Simulation summary

We ran r²SCAN+rVV10 on Cs4AgCl3 in Pm-3m and found that its theoretical band gap is 1.86 eV.
We ran HSE on YInSe2 in R-3m and found that its theoretical band gap is 1.17 eV.
We ran HSE on KCaBi in F-43m, no. 216 and found that its theoretical band gap is 1.57 eV.
We ran HSE on Ba3La2Sb2Se3 in R3m, no. 160 and found that its theoretical band gap is 0.92 eV.